First-principles data

Within r2SCAN meta-GGA, the (110) surface of Ag2CdSiS4 (Pmn21) (ending in Cd over S) is found to have a specific surface energy of 0.3 J/m2.
Within r2SCAN meta-GGA, InTi4N(010) surface (Cmcm, #63) (outermost layer 2 Ti, subsurface TiInN) is found to have a specific surface energy of 2.0 J/m2.
Within r2SCAN meta-GGA, the (103) surface of GdRu2Ge2 (I4/mmm) (ending in Ru over Ge) is found to have a specific surface energy of 1.5 J/m2.
Within r2SCAN meta-GGA, KCaN3H6(100) surface (P21/c, #14) (outermost layer half a layer of H, subsurface half a layer of H and N) is found to have a specific surface energy of 0.1 J/m2.
Within r2SCAN meta-GGA, Os4SmB4(001) surface (P42/n, #86) (outermost layer Os2B2, subsurface Sm) is found to have a specific surface energy of 3.0 J/m2.
A (001)-oriented surface of wollastonite-2M (CaSiO3) (outermost layer O, subsurface Ca and SiO) was studied in r2SCAN meta-GGA, where its specific surface energy equals 0.8 J/m2.
Within r2SCAN+rVV10, TbRbSe2(0001) surface (R-3m, #166) (outermost layer half a layer of Rb, subsurface Se) (remark: The ionisation energy lies outside the usual range, so it may be wrong) is found to have a specific surface energy of 0.6 J/m2.
Within r2SCAN meta-GGA, the (100) surface of Ni3Sn2 (Pnma) (ending in Sn over NiSn) is found to have a specific surface energy of 1.5 J/m2.
Within r2SCAN meta-GGA, Zr4CN(011) surface (Imma, #74) (outermost layer half a layer of N, subsurface 4 Zr) is found to have a specific surface energy of 1.9 J/m2.
AlAgTeSe(010) surface (Cc, #9) (outermost layer AlSe, subsurface AgTe) was studied in r2SCAN+rVV10, where its specific surface energy equals 0.5 J/m2.
FeCs5O4(010) surface (P21/c, #14) (outermost layer Cs, subsurface Cs and Cs) was studied in r2SCAN+U+rVV10 (remark: The ionisation energy lies outside the usual range, so it may be wrong), where its specific surface energy equals 0.2 J/m2.
Within r2SCAN meta-GGA, the (010) surface of Mg3Ta2O8 (C2/c) (ending in 2 Mg over 2 O) is found to have a specific surface energy of 0.8 J/m2.